compound & system & theory & result \\
\hline
the gas-phase reaction Mo(NMe2)4 + NH3 → Mo(NH2)(NMe2)3 + HNMe2 & - & PBE0-D3(BJ) & magnitude of the imaginary frequency at the transition state 1034 cm-1; R$_{TS}$(N-H) for bond breaking 1.363 angstrom; R$_{TS}$(Mo-N) for bond breaking 2.164 angstrom; TS N-H bond distance (bond being made) 1.208 angstrom; TS Mo-N bond distance (bond being made) 2.236 angstrom \\
the gas-phase reaction MoO2Br2 + SiH4 → MoO2HBr + SiH3Br & - & PBE0-D3(BJ) & magnitude of the imaginary frequency at the transition state 273 cm-1; R$_{TS}$(Si-H) for bond breaking 1.684 angstrom; R$_{TS}$(Mo-Br) for bond breaking 2.642 angstrom; TS Mo-H bond distance (bond being made) 1.808 angstrom; TS Br-Si bond distance (bond being made) 2.553 angstrom \\
gas-phase reaction Ru(acac)2(cod) + H2 → RuH(acac)(cod) + Hacac & acac: acetylacetonato, cod: 1,5-cyclooctadiene & ωB97M-V & magnitude of the imaginary frequency at the transition state 518 cm-1; r$_{TS}$(H-H, breaking) 0.907 angstrom; R$_{TS}$(Ru-O) for bond breaking 3.252 angstrom; TS O-H bond distance (bond being made) 1.458 angstrom; TS Ru-H bond distance (bond being made) 1.670 angstrom \\
gas-phase reaction SeH(nPr) → SeH2 + propene & - & PBE0-D3(BJ) & magnitude of the imaginary frequency at the transition state 1685 cm-1; R$_{TS}$(C-H) for bond breaking 1.282 angstrom; R$_{TS}$(Se-C) for bond breaking 2.811 angstrom; TS Se-H bond distance (bond being made) 1.956 angstrom \\